FeNi5B6 in Amm2, neutral Fe-on-Ni antisite (site 2 of 3), 36-atom cell, from the pure elements / r2SCAN / formation energy -0.05 eV